Computed values

| formula | space group | case | functional | result |
|---|---|---|---|---|
| MnCoPdNi intermetallic | Pmm2 | (110) surface, film 4.2 angstroms in thickness | PBEsol | surface energy 1.96 J/m2 |
| TiPd2Ag intermetallic | Pmmn | - | PBE | calculated E_g 0.00 eV |
| tungsten disulfide (WS2) | - | 2D slab | PBE | length of lattice vector a 3.187 angstrom; thickness excluding van der Waals radii 3.143 angstrom |
| Ge1 Si1 W1 | C2/m | - | PW91 | electronic DOS in a window of about ±0.2 eV centered on the Fermi energy 0.175 states/eV per atom |
| CoCuGe2 | Pmn21 | (100) surface, 7.0 Å film | PBEsol | avg. NN distance r_NN 2.320 angstrom; extent of the slab's atomic coordinates along the surface normal 5.261 angstrom; shortest interatomic distance 2.277 angstrom |
| WMo6 intermetallic | R-3 | (11-20) surface, film 17.6 angstroms in thickness | r²SCAN | calculated E_g 0.00 eV |
| Ru3Ni | Cmc21 | (110) surface, 4.5 Å film | r²SCAN | electronic DOS in a window of about ±0.2 eV centered on the Fermi energy 1.492 states/eV per atom |
| Bi2 Sb4 Se8 Te1 | - | 2D slab | PBEsol | formation energy -0.25 eV atom⁻¹ |